DFT results

Within r2SCAN, orthorhombic gadolinium aluminate (100) (terminated by 2 O, with Gd, Al₂O₂, Gd, 2 O, 2 O, Gd and Al₂O beneath) is found to have a sphere-integrated magnetic moment of the topmost gadolinium atoms of 6.83 Bohr magnetons.
The (101) surface of AgFeS2 (I-42d) (ending in half a plane of S over Fe) was studied in r2SCAN, where its sphere-integrated magnetic moment of the topmost iron atoms equals 3.07 Bohr magnetons.
Within r2SCAN, the (11-1) surface of BaCaCuO3 (C2/m) (ending in Ba over O) is found to have a sphere-integrated magnetic moment of the topmost copper atoms of 0.27 Bohr magnetons.
Within r2SCAN, ZrCoSi (100) (Pnma, no. 62) (terminated by a half-occupied layer of Zr, with Co beneath) is found to have a sphere-integrated magnetic moment of the topmost cobalt atoms of 0.21 Bohr magnetons.
Within r2SCAN, CoV₂S₄ (100) (C2/m, no. 12) (terminated by a half-occupied layer of Co, with S beneath) is found to have a sphere-integrated magnetic moment of the topmost cobalt atoms of 1.87 Bohr magnetons and a sphere-integrated magnetic moment of the topmost vanadium atoms of 1.47 Bohr magnetons.
Ba₄MnTaO₈ (111) (Cmmm, no. 65) (O-terminated, with 2 Ba beneath) was studied in r2SCAN+U, where its sphere-integrated magnetic moment of the topmost manganese atoms equals 3.26 Bohr magnetons.
SnV₄S₈ (210) (F4̄3m, no. 216) (S-terminated, with S (out of 3 S), V, 2 S (out of 3 S), V and Sn beneath) was studied in r2SCAN, where its sphere-integrated magnetic moment of the topmost vanadium atoms equals 0.71 Bohr magnetons.
The (100) surface of Heusler Co2TiAl (Fm-3m) (ending in half a plane of Co over TiAl) was studied in r2SCAN, where its sphere-integrated magnetic moment of the topmost cobalt atoms equals 1.42 Bohr magnetons.
Within r2SCAN+U, potassium nickel trichloride (112̄0) (P6₃cm, no. 185) (KCl-terminated, with 2 Cl beneath) is found to have a sphere-integrated magnetic moment of the topmost nickel atoms of 1.67 Bohr magnetons.
CmPt₂ (100) (Fd3̄m, no. 227) (terminated by a half-occupied layer of Cm, with 2 Pt beneath) was studied in r2SCAN, where its mCm (topmost Cm atoms, within atomic spheres) equals 6.74 Bohr magnetons.
Within r2SCAN+U, BCAO (011̄5) (R3̄, no. 148) (O-terminated, with O beneath) is found to have a sphere-integrated magnetic moment of the topmost cobalt atoms of 2.50 Bohr magnetons.
Cr₂P₅O₁₆ (010) (P2/c, no. 13) (terminated by 2 P, with 4 O beneath) was studied in r2SCAN, where its sphere-integrated magnetic moment of the topmost chromium atoms equals 2.27 Bohr magnetons.
Within r2SCAN, EuNiGe₂ (001) (Cmcm, no. 63) (EuNiGe₂-terminated, with EuNiGe₂ beneath) is found to have a sphere-integrated magnetic moment of the topmost europium atoms of 6.82 Bohr magnetons.
Within r2SCAN, NdCr₄Al₈ (110) (I4/mmm, no. 139) (terminated by a half-occupied layer of Cr, with 2 Al beneath) (remark: 4f moments left out) is found to have a sphere-integrated magnetic moment of the topmost chromium atoms of 3.45 Bohr magnetons.
Within r2SCAN, FeNi₂ (100) (C2/m, no. 12) (FeNi-terminated, with 2 Ni beneath) is found to have a sphere-integrated magnetic moment of the topmost nickel atoms of 0.87 Bohr magnetons and a sphere-integrated magnetic moment of the topmost iron atoms of 3.26 Bohr magnetons.
The (110) surface of NaCaMn₂(HPO₄)₂(PO₄) (C2/c, no. 15) (O-terminated, with NaMnO beneath) was studied in r2SCAN+U, where its sphere-integrated magnetic moment of the topmost manganese atoms equals 4.12 Bohr magnetons.
Sr₇Ru₄O₁₉ (001) (C2/m, no. 12) (Sr-terminated, with O beneath) was studied in r2SCAN, where its sphere-integrated magnetic moment of the topmost ruthenium atoms equals 0.74 Bohr magnetons.
Within r2SCAN+U, β-nickel pyroarsenate (010) (C2/m, no. 12) (Ni-terminated, with 2 O beneath) is found to have a sphere-integrated magnetic moment of the topmost nickel atoms of 1.63 Bohr magnetons.
Within r2SCAN, the (111) surface of YbSe2 (P4/nmm) (ending in Yb over Se) is found to have a sphere-integrated magnetic moment of the topmost ytterbium atoms of 0.51 Bohr magnetons.
The (10-10) surface of CaMn2P2 (P-3m1) (ending in MnP over Ca) was studied in r2SCAN, where its sphere-integrated magnetic moment of the topmost manganese atoms equals 3.99 Bohr magnetons.
Within r2SCAN+U, lanthanum nickel manganite (101̄) (P2₁/c, no. 14) (O-terminated, with O and O beneath) is found to have a sphere-integrated magnetic moment of the topmost manganese atoms of 2.62 Bohr magnetons and a sphere-integrated magnetic moment of the topmost nickel atoms of 1.62 Bohr magnetons.
Within r2SCAN, the (011) surface of mcbirneyite (copper(II) orthovanadate) (Cu-terminated, with O beneath) is found to have a sphere-integrated magnetic moment of the topmost copper atoms of 0.55 Bohr magnetons.
Within r2SCAN+rVV10, FeTaTe₃ (101) (P2₁/m, no. 11) (Te-terminated, with Te and Ta beneath) is found to have a sphere-integrated magnetic moment of the topmost tantalum atoms of 0.26 Bohr magnetons and a sphere-integrated magnetic moment of the topmost iron atoms of 2.81 Bohr magnetons.
Within r2SCAN+U, MgMnSi₂O₆ (010) (C2/c, no. 15) (MgO₂-terminated, with MnO₂ beneath) is found to have a sphere-integrated magnetic moment of the topmost manganese atoms of 4.02 Bohr magnetons.
NiMnSc₂O₆ (111) (P2₁/c, no. 14) (terminated by 3 O, with 2 O beneath) was studied in r2SCAN+U, where its sphere-integrated magnetic moment of the topmost manganese atoms equals 2.54 Bohr magnetons and its sphere-integrated magnetic moment of the topmost nickel atoms equals 1.62 Bohr magnetons.
Within r2SCAN, Ti₂Cu₃ (001) (P4/nmm, no. 129) (Cu-terminated, with Ti, Cu, Cu and Ti beneath) is found to have a sphere-integrated magnetic moment of the topmost titanium atoms of 0.45 Bohr magnetons.
orthorhombic perovskite gadolinium orthogallate (100) (terminated by 2 O, with Gd beneath) was studied in r2SCAN, where its sphere-integrated magnetic moment of the topmost gadolinium atoms equals 6.84 Bohr magnetons.
Within r2SCAN+U, the (10-1) surface of Nd2CoMnO6 (P21/c) (ending in O over O, O and Nd2CoMn) (remark: 4f moments left out) is found to have a sphere-integrated magnetic moment of the topmost cobalt atoms of 2.47 Bohr magnetons and a sphere-integrated magnetic moment of the topmost manganese atoms of 2.69 Bohr magnetons.
Within r2SCAN, FeMoN₂ (101̄4) (P6₃/mmc, no. 194) (N-terminated, with FeMo beneath) is found to have a sphere-integrated magnetic moment of the topmost iron atoms of 2.86 Bohr magnetons.
ThCr₂Ge₂ (103) (I4/mmm, no. 139) (Cr-terminated, with Ge beneath) was studied in r2SCAN, where its sphere-integrated magnetic moment of the topmost chromium atoms equals 3.48 Bohr magnetons.
Within r2SCAN, ErTiGe (101) (P4/nmm, no. 129) (terminated by a half-occupied layer of Ge, with Ti beneath) (remark: 4f moments left out) is found to have a sphere-integrated magnetic moment of the topmost titanium atoms of 0.64 Bohr magnetons.
Within r2SCAN, LaNiO₃ (0001) (R3̄c, no. 167) (terminated by a half-occupied layer of Ni, with LaO₃ beneath) is found to have a sphere-integrated magnetic moment of the topmost nickel atoms of 1.30 Bohr magnetons.